Simulation summary

| compound | space group | system | functional | remark | result | observed |
|---|---|---|---|---|---|---|
| ordered PbZr0.5Ti0.5O3 | I4mm | - | RPBE | - | calculated smallest valence-to-conduction band gap at the same k-point 2.659 eV | - |
| Al2BP3 | C222 | - | PBE+D3(BJ) | - | calculated bandgap 1.02 eV | - |
| niobium(V) oxide (Nb2O5) | P21/m | - | MACE-MPA-0+D3(BJ) (machine-learned potential) | - | ΔHf -2.66 eV/atom | Nb2O5 (phase not stated): formation enthalpy -1905 kJ/mol (298 K) |
| MoRu | P4/mmm | on the lattice of TaRu | GGA-PBE | - | average nearest-neighbor distance 2.757 Å; mean distance d_avg of the 14 nearest atoms from the Mo site 2.938 Å | - |
| LaSm | R-3m | - | GGA-PBE | - | density of states within about 0.2 eV of the Fermi energy 4.422 states/eV per atom; mean carrier speed at the Fermi energy 1.058 10⁵ m/s; spin polarization around the Fermi energy 64.86 %; largest local spin magnetic moment μ_spin 5.633 μB | - |
| BiSbTe3 | P2/m | - | PBEsol+D3 | doubtful: it includes the strain energy of another functional's geometry | ΔHf -0.16 eV/atom | - |
| Fe5Co4Pd | P4/mmm | (001)-plane biaxial strain: +2%, cell clamped out of plane | vdW-DF-C09 | - | largest local spin magnetic moment μ_spin 2.972 μB | - |
| PbFCl-type bismuth oxide bromide | - | (001) in-plane biaxial strain of +0.8% | HSE06@PBE | - | calculated smallest valence-to-conduction band gap at the same k-point 3.165 eV | unstrained BiOBr (P4/nmm): smallest direct gap 3.0 eV (293 K, optical absorption) |
| ZrTi3O8 | Cmmm | +1.5% shear strain between [100] and [010] | LDA | without LO-TO splitting | highest phonon wavenumber at q = 0 (without LO–TO splitting) 811 cm-1 | - |
| ScPbPBr2 | P-6m2 | under 4.5 GPa | r2SCAN+rVV10 | - | lattice constant a 4.126 Å; c-axis length 10.42 Å; mass density 4.788 g cm⁻³; average nearest-neighbor distance 2.766 Å; smallest first-neighbour distance of phosphorus 2.382 Å; maximum distance from P to its first-shell neighbors 2.382 Å | - |
| ordered PbS0.5Se0.5 | C2/m | - | SevenNet-l3i5 (machine-learned potential) | - | ΔHf -0.55 eV/atom | - |
| G-phase Sc6Co16Si7 | - | - | GGA-PBE | - | lattice constant a 11.38 Å | a = 11.438 Å (Mg6Cu16Si7 type) |